Calculations on Ni5Mn2O8 in Immm with r2SCAN+U yield a largest site-resolved magnetic moment of 4.17 μ_B, a magnetisation μ0M of 0.47 T and an energy by which FM order is favored over the best competing order of -85 meV per magnetic atom.

Calculations on NaAlTe2 in Pna21 with DFT-HSE06 yield a theoretical min. direct gap of 3.06 eV and a theoretical band gap including spin-orbit coupling of 2.74 eV.